{"compound": "amorphous HfO2 with 6.7 F per nm²", "system": "reaction F* + HfCp(NMe2)3 → NMe2* + Hf(C5H5)F(NMe2)2 (HfCp(NMe2)3 = (cyclopentadienyl)tris(dimethylamido)hafnium), 1.19 nm² cell", "method": "rev-vdW-DF2//r²SCAN+rVV10", "remark": "not checked against measurements; one patch of a glass that a learned potential made; the slab has a lower form", "reaction energy (from the separated reactants to the adsorbed products) [eV]": -1.30, "reaction energy (from the separated reactants to the separated products) [eV]": -0.19, "desorption energy of the gaseous product [eV]": 1.11}